Formula & Case & Method & Remark & Activation barrier from the adsorbed reactant [eV] \\
\hline
bond cleavage in adsorbed MoOI$_3$ yielding MoOI$_2$* + I* on the Mo/Si termination of tetragonal MoSi$_2$(110) & - & r²SCAN+rVV10//rev-vdW-DF2 & the same calculation in rev-vdW-DF2 missed its lab check & 0.17 \\
reaction Ir(C2H4)2(acac)* → Ir(CH3C(O)CC(CH3)O)(C2H4)2* + H* on Ir(111) precovered with 11.2 Al per nm² & 1.61 nm² cell, acac: acetylacetonate & r²SCAN+rVV10//rev-vdW-DF2 & the same calculation in rev-vdW-DF2 missed its lab check on clean surfaces' barriers; the surface itself rearranges; an adsorbed state may be short-lived; the barrier may be too high, as the path starts above the reactants' lowest state; the search may have missed a lower arrangement of the layer & 1.92 \\
elementary step Zr(C$_2$H$_5$)Cl$_3$* → ZrCl$_3$* + C$_2$H$_5$* on the Al-terminated D0₂₃-ZrAl$_3$(110) slab & - & RPBE//rev-vdW-DF2 & - & 0.44 \\
HCOOH* → CHOH* + O* on EtCp-precovered Ru(10$\bar{1}$5) (1.8 EtCp/nm²) & slab area 1.69 × 10⁻¹⁴ cm² per cell & optB88-vdW//rev-vdW-DF2 & the same calculation in rev-vdW-DF2 missed its lab check on clean surfaces' barriers; an adsorbed state may be short-lived & 0.82 \\
the reaction Mo(CH2CHCH2)(CO)2* → Mo(CO)2* + CH2CHCH2* on Mo(111) & - & r²SCAN+rVV10//rev-vdW-DF2 & the same calculation in rev-vdW-DF2 missed its lab check; the barrier may be far too high, as the path may not begin at the reactant's lowest pose & 0.71 \\
dissociation of adsorbed PH$_2$ into PH* and H* on Al-terminated NiAl(100) & - & optB88-vdW//rev-vdW-DF2 & the same calculation in rev-vdW-DF2 missed its lab check & 0.68 \\
SiCl$_3$–Cl bond-breaking step SiCl$_4$* → SiCl$_3$* + Cl* on Ni-terminated δ-Ni$_2$Si(100) (b < a < c) with 15.3 Si nm⁻² preadsorbed & slab area 1.05 × 10⁻¹⁴ cm² per cell & RPBE//rev-vdW-DF2 & the reactant is unbound in this method, so this means little & 0.91 \\
adsorbed Al(CH$_3$)$_3$ splitting into adsorbed Al(CH$_3$)$_2$ and adsorbed CH$_3$ on the Al-terminated (100) facet of RuAl, precovered with 11.2 CO nm⁻² & slab area 1.07 × 10⁻¹⁴ cm² per cell & r²SCAN+rVV10//rev-vdW-DF2 & the same calculation in rev-vdW-DF2 missed its lab check on clean surfaces' barriers; it may split as it lands; the surface itself rearranges; the layer rearranges into a higher form than its reference, and a lower one may exist; the path may rise further; only an estimate, as no saddle converged & 3.79 \\